{"compound": "polar orthorhombic (Pca21) ZrO2", "system": "clamped to the polar phase's (101) plane at 0% biaxial strain, in its own lowest orientation", "method": "r2SCAN+rVV10", "mean Bader charge of Zr [e]": 2.69, "mean Bader charge of O [e]": -1.35}